First-principles data

Formula  Symmetry  System  Functional  Remark  Result  experimental value
triclinic ordered SrZr0.75Ti0.25O3  P-1  electron self-trapping  DFT (r2SCAN)  -  EST 0.28 eV; level depth from the CBM (E_CBM − E) 1.00 eV; distortion energy E_dist 0.72 eV  -
orthorhombic K3InP2  Ibam  V_K⁰, 4a position, fractional coordinates 0, 0, 0.25, potassium-rich environment  r2SCAN+rVV10  -  formation energy before geometry optimization 2.09 eV; change in total magnetization 1 Bohr magnetons  -
cubic ZnO  F-43m  Li_i, in the growth limit that most favours this defect  r2SCAN with HSE06 band edges  -  E_f(q = +1, EF = E_VBM) -1.66 eV; E_f(q = 0, EF = E_VBM) 0.71 eV  -
diamond cubic Si  Fd-3m  C on Si's site next to a vacancy of Si  hybrid DFT (HSE06)  -  pair binding energy (Fermi energy at the valence band edge, energy released on pairing) 0.34 eV; pair binding energy (Fermi energy at mid-gap, energy released on pairing) 0.37 eV; pair binding energy (neutral pair from neutral constituents, energy released on pairing) 0.37 eV  -
ZnRuO4  P2/c  (110) surface, ending in O over O  DFT (r2SCAN)  -  local magnetic moment of the topmost Ru atoms 0.28 Bohr magnetons  -
C11H10Cl2CuIN2S2  P-1  (1-10) surface, ending in H over HI  r2SCAN+rVV10  -  shift of the outer H atoms toward the vacuum, relative to the slab midplane 0.01 Å  -
monoclinic NiP2  C2/c  (100) surface, ending in P over Ni  DFT (r2SCAN)  -  mean of the two principal surface stresses (tension positive) -0.4 N/m  -
smithsonite (ZnCO3)  -  V_O  DD-RSH-CAM  -  charge-state transition level (2+/+) referenced to the VBM 3.80 eV; charge-state transition level (2+/+) under the CBM 4.40 eV; charge-state transition level (+/0) referenced to the VBM 4.11 eV; charge-state transition level (+/0) under the CBM 4.09 eV; charge-state transition level (0/-) referenced to the VBM 6.73 eV; charge-state transition level (0/-) under the CBM 1.47 eV  -
triclinic ordered Ga0.5Al1.5O3  P-1  V_Al, Wyckoff position 2i (0.32, 0.08, 0.68)  hybrid DFT (HSE06)  further charges may be stable  zero-phonon line for electron capture in charge state -2 3.58 eV; Franck-Condon shift dFC for capture of an electron by a center of charge -2 1.37 eV; ⟨ħω⟩ (e⁻ capture, initial q = -2) 70 meV; lower limit of the Huang-Rhys parameter for electron capture at q = -2 19.5; classical nonradiative multiphonon (NMP) barrier for electron capture in charge state -2 0.89 eV; luminescence band maximum for radiative capture of an electron by the defect with charge -2 2.21 eV  -
monoclinic ordered Ga0.25Al0.75N  Pm  Fe_Ga  hybrid DFT (HSE06)  -  charge-state transition level (+/0) referenced to the VBM 0.41 eV; charge-state transition level (+/0) under the CBM 4.52 eV; charge-state transition level (0/-) referenced to the VBM 3.26 eV; charge-state transition level (0/-) under the CBM 1.67 eV  -
beta-Ga2O3  C2/m  O_i–S_O  DFT (r2SCAN)  -  pair binding energy (S_O⁰ + O_i⁰ -> (S_O–O_i)⁰, energy released on pairing) 1.49 eV; pair binding energy (S_O⁰ + O_i²⁻ -> (S_O–O_i)²⁻, energy released on pairing) -0.21 eV  -
monoclinic ZrSbSe4  C2/m  -  r2SCAN+rVV10  -  vertical distance between the top and bottom atoms of a layer 3.17 Å; interlayer spacing in the crystal 6.22 Å; shortest interatomic distance between layers 3.71 Å  -
diamond (C)  -  V_C–B_C  hybrid DFT (HSE06)  -  pair binding energy (B_C⁻ + V_C²⁺ -> (B_C–V_C)⁺, energy released on pairing) 3.07 eV; pair binding energy (B_C⁻ + V_C⁺ -> (B_C–V_C)⁰, energy released on pairing) 2.49 eV; pair binding energy (B_C⁻ + V_C⁰ -> (B_C–V_C)⁻, energy released on pairing) 1.40 eV; pair binding energy (B_C⁻ + V_C⁻ -> (B_C–V_C)²⁻, energy released on pairing) -0.66 eV  -
monoclinic BiBrCl4  C2/c  -  r2SCAN+rVV10  -  calculated spin-orbit-corrected direct band-gap energy 2.28 eV  -
Aurivillius-phase SrBi2Ta2O9  Cmc21  Bi_Ta  r2SCAN with HSE06 band edges  -  PL FWHM (300 K, hole capture, initial charge -2) 0.60 eV  -
monoclinic Tm4Ni2InGe4  C2/m  (100) slab, Ge-terminated, with Tm beneath and, on the other side, In-terminated, with Ge beneath  DFT (r2SCAN)  -  average surface energy of the two slab faces 1.30 J/m^2; mean direction-averaged surface stress (tensile positive) 1.2 N/m  -
orthorhombic KBi2CuS4  Cmc21  N_S, Wyckoff position 4a (0, 0.27, 0.64)  r2SCAN with HSE06 band edges  further charges may be stable  zero-phonon line for electron capture in charge state 0 1.29 eV; Franck-Condon shift dFC for capture of an electron by a center of charge 0 0.44 eV; ⟨ħω⟩ (e⁻ capture, initial q = 0) 22 meV; lower limit of the Huang-Rhys parameter for electron capture at q = 0 19.8; classical nonradiative multiphonon (NMP) barrier for electron capture in charge state 0 0.40 eV; luminescence band maximum for radiative capture of an electron by the defect with charge 0 0.85 eV  -
hexagonal Fe7C3  -  (0001) slab, terminated by 3 C, with 3 Fe beneath  DFT (r2SCAN)  -  work function φ 4.84 eV  -
tetragonal SnF4  I4/mmm  -  r2SCAN+rVV10  -  E_hull 0.0 meV/atom; cohesive energy 4.08 eV per atom; density 5.11 g cm⁻³; E_form (SOC) -2.668 eV per atom  cohesive energy = 3.69 eV per atom (heats of formation), density = 4.78 g/cm³ (tetragonal, 298 K), formation enthalpy = -1188 kJ/mol (298.15 K)
monoclinic Zr3O3N2  Cm  Al_Zr, 2a site, fractional coordinates 0.72, 0, 0.87, growth limit where the defect forms most readily  r2SCAN with HSE06 band edges  further charges may be stable  defect formation energy at mid-gap 2.06 eV  -
RuSiGe (Ge fraction 0.891)  P213  substitutionally disordered alloy  DFT (r2SCAN)  -  E_f -0.30 eV per atom  -
orthorhombic BaTiO3  -  Nb_Ti  hybrid DFT (HSE06)  further charges may be stable; By its imaginary polar vibration the perfect crystal would distort at 0 K, and these numbers are for the undistorted form  PL FWHM (300 K, hole capture, initial charge 0) 0.64 eV  -
NbSeS  P63/mmc  random alloy  r2SCAN+rVV10  -  volume 21.1 Å^3/atom  -
ternary skutterudite Rh2Ge3Se3  -  P_Se, 18f site at (0.02, 0.19, 0.33), most favorable growth conditions for the defect  r2SCAN with HSE06 band edges  -  defect formation energy at mid-gap -0.08 eV  -